amorphous SiO2 with 4.1 OH per nm², reaction [C2H5O]* + MoO2Cl2 → Cl* + [C2H5O]MoO2Cl at a full inhibitor layer of ethanol (bound by EtOH + OH* → C2H5O* + H2O; 3.4 per nm²), 1.45 nm² cell
functional: r2SCAN+rVV10
remark: an unconfirmed saddle; one patch of a glass that a learned potential made; the slab has a lower form
Bader charge on the reacting Si atom in the transition state: 3.25 e
Bader charge on the reacting O atom in the transition state: -1.17 e
Bader charge on the reacting Mo atom in the transition state: 2.57 e
Bader charge on the reacting Cl atom in the transition state: -0.74 e